Calculated properties

r2SCAN run on Hf2N2Te (No. 71), elements: N and Te finished: energy of the cheapest swap of N and Te = 7.39 eV